DFT results

We ran PET-OMat-S+D3(BJ) (machine-learned potential) on Sc3InGa2N6 [P3m1] and found that its shear modulus (Hill average) is 101.0 GPa, its Young's modulus (Hill average) is 259.4 GPa, its elastic constant C11 is 373.4 GPa, its elastic constant C12 is 137.5 GPa, its elastic constant C13 is 98.31 GPa and its elastic constant C33 is 383.2 GPa.
When a sheet of NiBrI is calculated with WC, the largest spin moment on one atom is 1.296 μB.